{"formula": "LaLuO3", "sg": "R-3c, rhombohedral", "case": "conduction electrons", "xc": "r2SCAN+SOC", "remark": "The electrons are so heavy that they may hop rather than move in bands, which the calculation assumes", "Seebeck coefficient at 300 K (doping 1e+18 per cm³) [μV/K]": -814, "Seebeck coefficient at 300 K (doping 1e+19 per cm³) [μV/K]": -616, "Seebeck coefficient at 300 K (doping 1e+20 per cm³) [μV/K]": -417, "Seebeck coefficient at 300 K (doping 1e+21 per cm³) [μV/K]": -216}